DFT results

| Crystal | System | Theory | Remark | Switching barrier [meV per 10-atom cell] |
|---|---|---|---|---|
| monolayer CuSbP2S6 in the CuInP2S6 structure | whole-cell coherent switching, frozen lattice | r²SCAN+rVV10 | not checked against measurements | 176.77 |